Simulation summary

Formula; Symmetry; Functional; Remark; Result
orthorhombic CeY2PuO8; Pmmm; r2SCAN; -; "electron mass (along a) 4.6 m_e; electron mass (along c) 5.9 m_e"
cubic ScRhCuSn; F-43m; r2SCAN; -; states at the Fermi level 0.48 per eV per atom
orthorhombic CaPdSb; Pnma; r2SCAN; metallic, and in good metals electrons carry most of the heat; "bulk over shear modulus 2.18; longitudinal sound speed 4.34 km/s; transverse sound speed 2.32 km/s; mean sound speed 2.59 km/s; Debye temperature 272 K; minimum lattice thermal conductivity 0.62 W/(m K)"
CaMg5Au2; Immm; r2SCAN; -; "unscreened plasma energy of free electrons 5.93 eV; least unscreened plasma energy over polarisations 5.78 eV; lowest plasmon 9.70 eV; plasmonic quality −ε1/ε2 at 633 nm 1.4; sunlight absorbed by an opaque piece 21 %; daylight through a 10 nm film 33 %"
orthorhombic Cs2RbRhO2; Pnnm; r2SCAN+rVV10; -; calculated band gap 1.70 eV
rhombohedral Pb4SnSe5; R-3m; r2SCAN+rVV10; -; distance to the next valence band 0.69 eV
Rb3TaTeSe3; R3m; r2SCAN+rVV10; -; "field gradient Vzz (Rb) -4.65 ×10²¹ V/m²; field gradient's asymmetry (Rb) 0.19; quadrupole coupling size (Rb) 15.0 MHz; highest NQR line (Rb) 7.55 MHz; field gradient Vzz (Ta) 3.46 ×10²¹ V/m²; field gradient's asymmetry (Ta) 0.00"
Rb5NpO6; C2/m; r2SCAN; -; distance to the next valence band 0.00 eV